Simulation summary

| Crystal | Space group | Case | Functional | Remark | Result |
|---|---|---|---|---|---|
| NbVO5 | Pnma | Mn substituting for V, 1 in 4 | DFT (r2SCAN) | - | total spin magnetic moment of the cell 2 μB; highest spin magnetic moment among all atomic sites 1.429 μB |
| SrCuF4 | No. 140 | neutral v_Sr, 24-atom supercell | DFT (r2SCAN) | doubtful | total spin magnetic moment of the cell 2 μB |
| 6H-barium metatitanate | - | Sc_Ti (site 1 of 2), site fraction 1/6 | optB86b-vdW | - | total spin magnetic moment of the cell 0.943 μB; highest spin magnetic moment among all atomic sites 0.096 μB |
| LiC2HO2 | No. 2 | As_O (site 2 of 2), site fraction 1/16 | DFT (r2SCAN) | - | total spin magnetic moment of the cell 1 μB; highest spin magnetic moment among all atomic sites 0.248 μB |
| Fr2MnCl4 | No. 139 | neutral v_Cl (next to 1 Mn), 28-atom supercell | r2SCAN+rVV10 | - | total spin magnetic moment of the cell 1 μB; highest spin magnetic moment among all atomic sites 4.525 μB |
| TlCoBiCl6 | No. 149 | Br_Cl, site fraction 1/18 | DFT-PBEsol | - | total spin magnetic moment of the cell 9 μB; highest spin magnetic moment among all atomic sites 2.479 μB |
| wolframite-type NiMoO4 | P2/c | Bi substituting for Mo, 1 in 8 | optB86b-vdW+U | not the ground state | total spin magnetic moment of the cell 15 μB; highest spin magnetic moment among all atomic sites 1.746 μB |
| InAlS3 | No. 194 | neutral v_In, 30-atom supercell | DFT (LDA) | doubtful | total spin magnetic moment of the cell 0.000 μB; highest spin magnetic moment among all atomic sites 0.000 μB |
| sphalerite zinc telluride | - | Ge_Te, site fraction 1/16 | hybrid DFT (HSE06) | doubtful | total spin magnetic moment of the cell 0.250 μB; highest spin magnetic moment among all atomic sites 0.052 μB |
| wolframite-type zinc tungsten oxide | - | Co_Zn, site fraction 1/8 | DFT-PBEsol | - | total spin magnetic moment of the cell 3 μB; highest spin magnetic moment among all atomic sites 2.475 μB |
| Na6CoSe4 | P63mc | neutral Se vacancy (7-fold site), 44-atom cell | GAM | doubtful | total spin magnetic moment of the cell 10.04 μB |
| Ba3SrTa2O9 | No. 164 | Ge_Ta, site fraction 1/4 | DFT-PBEsol | - | total spin magnetic moment of the cell 1 μB; highest spin magnetic moment among all atomic sites 0.217 μB |
| In6AlP2As5 | No. 8 | neutral In_P (next to 4 In), 42-atom supercell | PBEsol+D3(BJ) | doubtful: the moment doesn't fit the electron count, so bands are partly filled on this k-mesh | total spin magnetic moment of the cell 0.854 μB; highest spin magnetic moment among all atomic sites 0.067 μB |
| Mg2Cd3HgS6 | No. 8 | Sb_S (next to 3 Cd and 1 Mg), site fraction 1/18 | DSH | - | total spin magnetic moment of the cell 1 μB; highest spin magnetic moment among all atomic sites 0.331 μB |
| γ-Ge3N4 | Fd-3m | Re substituting for Ge (6-fold site), 1 in 12 | r2SCAN+rVV10 | - | total spin magnetic moment of the cell 3 μB; highest spin magnetic moment among all atomic sites 1.681 μB |
| K2Sb2SeTe3 | P1 | Bi substituting for Te (site 2 of 3), 1 in 12 | DFT (LDA) | - | total spin magnetic moment of the cell 0.998 μB; highest spin magnetic moment among all atomic sites 0.387 μB |
| BaTiAs2O8 | No. 12 | Si_As, site fraction 1/8 | N12 | - | total spin magnetic moment of the cell 1.002 μB; highest spin magnetic moment among all atomic sites 0.606 μB |
| MnPdTe | No. 160 | Fe_Mn, site fraction 1/8 | hybrid DFT (HSE06) | - | total spin magnetic moment of the cell 1.152 μB; highest spin magnetic moment among all atomic sites 4.432 μB |
| willemite-II Si3N4 | I-43d | neutral Si vacancy, 28-atom cell | DFT (LDA) | - | total spin magnetic moment of the cell 4 μB; highest spin magnetic moment among all atomic sites 0.517 μB |
| Ga2Al3BN6 | R3 | neutral Al vacancy, 48-atom cell | DFT-PBEsol | - | total spin magnetic moment of the cell 3 μB; highest spin magnetic moment among all atomic sites 0.458 μB |
| tetragonal strontium titanium trioxide | - | Zn_Ti, site fraction 1/8 | DD-PBE0 | doubtful | total spin magnetic moment of the cell 0.500 μB; highest spin magnetic moment among all atomic sites 0.040 μB |
| corundum-type divanadium trioxide | - | P_O, site fraction 1/24 | hybrid DFT (HSE06) | - | total spin magnetic moment of the cell 31 μB; highest spin magnetic moment among all atomic sites 1.679 μB |
| potassium metaniobate | No. 6 | Rh_Nb, site fraction 1/6 | DFT-PBEsol | - | total spin magnetic moment of the cell 2 μB; highest spin magnetic moment among all atomic sites 0.789 μB |
| wolframite-type GaTaO4 | P2/c | P substituting for O (next to 1 Ga and 2 Ta), 1 in 16 | DFT (LDA) | doubtful: the moment doesn't fit the electron count, so bands are partly filled on this k-mesh | total spin magnetic moment of the cell 0.885 μB; highest spin magnetic moment among all atomic sites 0.212 μB |